Calculated properties

Task: estimate the HSE06 result for Sb on Si's site next to interstitial Si in diamond cubic Si (Fd-3m) (charge 0, spin 1/2, about Cs symmetry).
Answer: net spin on all the Sb atoms 0.42 electrons and net spin on all the Si atoms 0.58 electrons